Formula, Space group, System, Functional, Result
germanane (germanium monohydride), P-3m1, -, HSE06, hole density-of-states effective mass (HSE06) 0.51 m0; N_v*K* for holes (HSE06) 2.9; smallest eigenvalue of the HSE06 hole effective mass tensor 0.17 m0; maximum effective mass of holes over all directions with the HSE06 hybrid functional 10.93 m0; smallest HSE06-calculated vertical energy distance from the hole band to the next band near the VB edge 0.21 eV; assured p-type complexity factor at the HSE06 level 2.9
Cs2HgSbCl6, Fm-3m, -, r2SCAN+rVV10, "ħω_p,a 2.54 eV; ω_p,b 2.54 eV; c-axis plasma frequency 2.54 eV; maximum plasma frequency over all directions 2.54 eV"
Be6SiO8, Cmc21, -, HSE06, calculated VBM–CBM gap 8.65 eV
NbVO4 (niobium vanadium oxide), P-421m, -, r2SCAN+U, formation energy per atom -2.83 eV per atom
MnSi6C5N2, Pnnm, -, r2SCAN, formation energy per atom -0.49 eV per atom
TlNbI3Br3, R3, (0001) surface, r2SCAN+rVV10, E_surf 0.11 J/m2
K3GeBS5, P-1, -, r2SCAN, magnetization M 0.00 μB per atom
Zn4TeO7, F-43m, -, r2SCAN, K_0 145 GPa